According to r²SCAN, the chlorine-on-oxygen substitutional defect in amorphous indium-gallium-zinc oxide (In:Ga:Zn molar ratio of 5:1:3) (at an O site originally bonded to Zn at 2.10 Å, In at 2.10 Å, In at 2.12 Å, In at 2.33 Å, Fermi level at the conduction band minimum, against ½Cl2 and ½O2) (remark: a learned potential made the glass; not checked against measurements; one site in one model; includes a lasting rearrangement of the glass) has a formation energy in charge state +1 of 0.94 eV.
At the HSE level, an interstitial O atom near the interface of Al<sub>2</sub>O<sub>3</sub> with GaN(0001) (3.2 Å into the GaN from interface 1, the Ga face, (0001), of GaN against Al2O3, bonded to 4 Ga at charge +2, bonded to 2 Ga + 1 N at charge 0, Fermi level at the VBM of GaN, against O2 molecules) (remark: one site in one model; not checked against measurements) shows a defect formation energy in charge state 0 of 1.49 eV.
According to rev-vdW-DF2, CHCHCCH adsorbed on Ir(100) (remark: this method missed its lab check) has a formation energy relative to CH<sub>4</sub>(g) and H<sub>2</sub>(g) of 2.70 eV.
At the r²SCAN level, interstitial-type H defect near the boundary of non-crystalline La<sub>2</sub>O<sub>3</sub> on non-crystalline SiO<sub>2</sub> (3.1 Å into the amorphous La2O3 from interface 1, bonded to 1 La + 1 O at charge +1, bonded to 3 La at charge -1, Fermi level at the VBM of amorphous La2O3, against H2 molecules) (remark: one site in one model; the H stays a proton, with its electrons on the stack's own atoms; not checked against measurements) shows a defect formation energy in charge state 0 of 0.99 eV.
According to optB88-vdW//rev-vdW-DF2, Ni(CH3CH(CH2)CH3)Cl adsorbed on Al-terminated NiAl(100) (remark: the same calculation in rev-vdW-DF2 missed its lab check) has an E<sub>form</sub> using solid Ni and CH<sub>4</sub>, HCl and H<sub>2</sub> gases as references of -0.68 eV.
According to rev-vdW-DF2, CCCHCC* on Al/Ru-terminated RuAl(110) (remark: this method missed its lab check) has a formation energy relative to CH<sub>4</sub>(g) and H<sub>2</sub>(g) of 6.74 eV.
According to optB88-vdW//rev-vdW-DF2, Al(N(CH3)2)(MeCp) adsorbed on Al-terminated D023-ZrAl3(110) (remark: the same calculation in rev-vdW-DF2 missed its lab check) has an E<sub>form</sub> using solid Al and CH<sub>4</sub>, NH<sub>3</sub> and H<sub>2</sub> gases as references of 5.52 eV.
According to RPBE//rev-vdW-DF2, oxygen adatom on Si-terminated Mo<sub>3</sub>Si(110) bearing 17.7 preadsorbed Si atoms per square nanometre (1.35 nm² cell) (remark: the same calculation in rev-vdW-DF2 missed its lab check on clean surfaces; the search may have missed a lower arrangement of the layer) has a formation energy relative to H<sub>2</sub>O(g) and H<sub>2</sub>(g) of -1.12 eV and an adsorption energy penalty vs. the clean surface (positive = weaker binding) of -0.87 eV.
At the r2SCAN+rVV10//rev-vdW-DF2 level, Si-terminated PtSi(011) (axes b < a < c) with 15.8 Si per nm² preadsorbed plus adsorbed atomic Pt (1.58 nm² cell) (remark: the same calculation in rev-vdW-DF2 missed its lab check on clean surfaces; the surface itself rearranges; the search may have missed a lower arrangement of the layer) shows an E<sub>f</sub> vs. bulk Pt of -1.02 eV and an adsorption energy penalty vs. the clean surface (positive = weaker binding) of -1.53 eV.
According to RPBE//rev-vdW-DF2, Zr(CH3O)(MeCp)2(CH2) adsorbed on Si-terminated ZrSi2(021) (axes c < a < b) (remark: the same calculation in rev-vdW-DF2 missed its lab check) has an E<sub>form</sub> using solid Zr and CH<sub>4</sub>, H<sub>2</sub>O and H<sub>2</sub> gases as references of 13.54 eV.
At the optB88-vdW//rev-vdW-DF2 level, CH<sub>3</sub>O adsorbed on (CH<sub>3</sub>)<sub>3</sub>CN-precovered Mo(321) with 3.0 (CH<sub>3</sub>)<sub>3</sub>CN per nm² (1.67 nm² cell) (remark: the same calculation in rev-vdW-DF2 missed its lab check on clean surfaces; the layer has a lower arrangement that the search missed; the search may have missed a lower arrangement of the layer) shows a formation energy relative to CH<sub>4</sub>(g), H<sub>2</sub>O(g) and H<sub>2</sub>(g) of -0.76 eV.
At the HSE level, interstitial hydrogen near the interface between SiO<sub>2</sub> and Si(111) (5.2 Å into the amorphous SiO2 from interface 1, bonded to 1 H at charge +1, bonded to 1 H at charge -1, Fermi level at the VBM of Si, against H2 molecules) (remark: one site in one model; its rebonding leaves an atom further out short of a bond; the defect moves or rebonds away from this site; not checked against measurements) shows a defect formation energy in charge state +1 of 0.25 eV, a defect formation energy in charge state 0 of 0.50 eV and a defect formation energy in charge state -1 of 1.46 eV.